Simulation summary

RbFeS2O8 (P-3), neutral O vacancy (4-fold site), 36-atom cell by DFT (r2SCAN) (remark: not the ground state) → average nearest-neighbor outward relaxation at the defect site -0.093 Å, largest atomic shift in the host crystal 0.102 Å
WMo3Se6Te2 (Pm, monoclinic), neutral W_Te (next to 2 Mo and 1 W), 24-site supercell by r²SCAN+rVV10 → average nearest-neighbor outward relaxation at the defect site -0.174 Å, largest atomic shift in the host crystal 0.176 Å